crystal & space group & method & result \\
\hline
Hg4OF6 & P63mc & r2SCAN shifted to the HSE06 gap & calculated excess of the optical onset over the energy gap 0.02 eV; optical absorption edge at 10 μm⁻¹ (direct transitions only) 3.65 eV; direct absorption coefficient at 589 nm 3.0 per μm; ideal solar cell efficiency for a 0.5 μm thick absorber with direct absorption only 25.5 % \\
BaPuBr$_{6}$ & R-3 & r2SCAN+U & μ_Pu 4.04 μ_B; μ_Br -0.04 μ_B \\
fluorite-type HgF$_{2}$ & - & DFT-r2SCAN & average Bader volume of Hg 17.2 Å3; average Bader volume of F 12.7 Å3 \\
Pa$_{6}$NpN$_{12}$ & R-3 & DFT-r2SCAN & Np spin moment magnitude (with SOC) 0.97 μ_B \\